Hf2ZrTiTe8 [C2/m] was studied in HSE03, where its electronic density of states near the Fermi level (within about 0.4 eV) equals 0.242 states/eV per atom.

Within LDA, a neutral interstitial H atom (Hᵢ) in rhombohedral SnGe₄Si₉ [No. 160] (42-atom supercell) is found to have an electronic density of states near the Fermi level (within about 0.4 eV) of 0.093 states/eV per atom.

Within rMS-RPBEl, monoclinic Co₂Pt₂Ni₅ [No. 12] is found to have an electronic density of states near the Fermi level (within about 0.4 eV) of 1.001 states/eV per atom, an electron spin polarization in an energy window around E_F of -62.99 % and a largest on-site spin moment of 1.975 μ_B.

A Co dopant on an Ir site (Co_Ir) in cubic Sc₂Ir [No. 227] (1 out of 8) was studied in AM05, where its electronic density of states near the Fermi level (within about 0.4 eV) equals 0.841 states/eV per atom.

Within PBEsol, a Se dopant on an O site (Se_O) in cubic BaFeO₃ (with 16.7% selenium) is found to have an electronic density of states near the Fermi level (within about 0.4 eV) of 0.301 states/eV per atom, an electron spin polarization in an energy window around E_F of -22.02 %, a M_tot per cell of 7.89 μ_B and a largest on-site spin moment of 2.811 μ_B.

Within HSE06, a neutral N vacancy (site 2 of 2) in Y3Zr2N4 [P-3m1] (36-atom cell) is found to have an electronic density of states near the Fermi level (within about 0.4 eV) of 0.313 states/eV per atom.

A neutral vacant Ga site (Va_Ga) (5-fold site) in triclinic Sr₃Pt₄Ga₇ [No. 2] (28-atom supercell) was studied in HSE03, where its electronic density of states near the Fermi level (within about 0.4 eV) equals 0.369 states/eV per atom.

A neutral native Na interstitial (Naᵢ) in tetragonal Cs₂NaNbOF₅ [No. 107] (30-atom supercell) was studied in r2SCAN (remark: doubtful: the average over energy may be far from the value at the Fermi level itself, and can even change the other way), where its electronic density of states near the Fermi level (within about 0.4 eV) equals 0.268 states/eV per atom.

Within PBEsol, an Au dopant on a Pt site (Au_Pt) in rhombohedral La₆Ir₂PtNi [No. 146] (1 out of 4) is found to have an electronic density of states near the Fermi level (within about 0.4 eV) of 0.782 states/eV per atom.

Within r2SCAN+rVV10, cubic ZrCoNiSn [No. 216] (remark: doubtful: a missing or small moment may come from starting with too little spin, or none) is found to have an electronic density of states near the Fermi level (within about 0.4 eV) of 0.891 states/eV per atom.

tetragonal PtAu₂Cu₄ [No. 139] was studied in r2SCAN+SOC, where its electronic density of states near the Fermi level (within about 0.4 eV) equals 0.323 states/eV per atom.

Bi substituting for Te in 1T-SiTe2 [P-3m1] (1 in 36) was studied in HSE06+D3(BJ) (remark: doubtful), where its electronic density of states near the Fermi level (within about 0.4 eV) equals 0.295 states/eV per atom.

Within SG4, a neutral Hf antisite on the Pt site (Hf_Pt) in tetragonal HfPtNiZn [No. 119] (32-atom supercell) is found to have an electronic density of states near the Fermi level (within about 0.4 eV) of 0.538 states/eV per atom.

Within v2-sregTM, tetragonal Co₂ZrSi₂ [No. 139] is found to have an electronic density of states near the Fermi level (within about 0.4 eV) of 0.531 states/eV per atom.

Within HSE06, a neutral vacant C site (Va_C) in rhombohedral V₂CS [No. 166] (28-atom supercell) is found to have an electronic density of states near the Fermi level (within about 0.4 eV) of 0.354 states/eV per atom.

A neutral vacant P site (Va_P) in monoclinic Y₄SnPTe₂ [No. 10] (32-atom supercell) was studied in PBEsol, where its electronic density of states near the Fermi level (within about 0.4 eV) equals 0.365 states/eV per atom.

Within optB88-vdW, Hf3ZrS7Te [P3m1] (remark: doubtful) is found to have an electronic density of states near the Fermi level (within about 0.4 eV) of 0.172 states/eV per atom.

Within PBEsol, a neutral Al-on-Fe antisite in CaFe2Al3 [Cmcm] (24-atom cell) is found to have an electronic density of states near the Fermi level (within about 0.4 eV) of 0.628 states/eV per atom, an electron spin polarization in an energy window around E_F of -14.12 %, a M_tot per cell of 8.044 μ_B and a largest on-site spin moment of 1.595 μ_B.

A neutral Nb antisite on the Pt site (Nb_Pt) in tetragonal Nb₆WPt [No. 139] (32-atom supercell) was studied in MVS, where its electronic density of states near the Fermi level (within about 0.4 eV) equals 0.782 states/eV per atom.

A P dopant on a S site (P_S) (next to 1 Ag, 1 In and 2 Sb) in orthorhombic AgInSbS₄ [No. 74] (1 out of 16) was studied in HSE06 (remark: doubtful: the cells may differ in a second way, such as a distortion that only some of them made, so their differences needn't come from the stated change), where its electronic density of states near the Fermi level (within about 0.4 eV) equals 0.162 states/eV per atom.

monoclinic In₄S₃Se₂Te [No. 8] was studied in rVV10, where its electronic density of states near the Fermi level (within about 0.4 eV) equals 0.097 states/eV per atom.

A Hg dopant on a Zn site (Hg_Zn) in hexagonal Mg₂LaZn₃ [No. 191] (1 out of 18) was studied in PBEsol, where its electronic density of states near the Fermi level (within about 0.4 eV) equals 0.446 states/eV per atom.

An In dopant on an Al site (In_Al) (next to 6 Ca and 3 Mg) in hexagonal CaMgAl [No. 189] (1 out of 9) was studied in TM, where its electronic density of states near the Fermi level (within about 0.4 eV) equals 0.519 states/eV per atom.

A neutral vacant Si site (Va_Si) in hexagonal YCuSi [No. 187] (36-atom supercell) was studied in r2SCAN+SOC, where its electronic density of states near the Fermi level (within about 0.4 eV) equals 0.536 states/eV per atom.